compound & symmetry & method & remark & result \\
\hline
ordered LiI0.5Br0.5 & R-3m, no. 166 & r2SCAN & - & density 3.82 g/cm3; E_hull (compound itself excluded from the hull) 35 meV atom⁻¹; atomization energy per atom 2.97 eV atom⁻¹ \\
MoNaF6 & Fm-3m, no. 225 & r2SCAN & - & transport spin polarization for the optimal current direction 0.0 %; maximum altermagnetic spin splitting 0.00 eV; mean altermagnetic spin-splitting energy ⟨ΔE⟩ 0.000 eV \\
CuTl2CsF5 & P4/mbm, no. 127 & r2SCAN & - & E_form -2.1 eV atom⁻¹ \\
ZrScN2 & P4/mmm, no. 123 & r2SCAN & metallic, and in good metals electrons carry most of the heat & electronic thermal conductivity from the Wiedemann–Franz law at room temperature 68.00 W/m·K; Debye velocity v_D 6.13 km s⁻¹; fastest elastic wave speed in any crystal direction 9.34 km s⁻¹; minimum sound velocity over all directions 5.37 km s⁻¹; characteristic acoustic impedance of the polycrystalline material 53.0 MRayl; Cahill–Watson–Pohl κ_L,min at room temperature 1.52 W/m·K \\